Calculated properties

rev-vdW-DF2 predicts that the band of the antisymmetric deformation of CH3 bonded to N (the higher in wavenumber of 2 such; one mode per cell) at the reacting site after the step Si-H* + Hf(NEtMe)4 → Si-NEtMe* + HfH(NEtMe)3 on Si(100)-(2×1), with one H on each dimer atom (1.2 nm² cell) (remark: not checked against measurements; the product may have lower forms) has an IR intensity per cell with the field normal to the surface of 0.1 km/mol.

rev-vdW-DF2 gives the band of the O-H stretch of OH bonded to Si (2 modes per cell) at the reacting site before the step O-H* + Hf(NEtMe)4 → O-Hf(NEtMe)3* + HNEtMe on α-cristobalite SiO₂(101) surface with 4.9 single silanol groups per nm² (supercell cross-section 1.6 nm²) (remark: not checked against measurements) an IR intensity per cell with the field normal to the surface of 6.0 km/mol.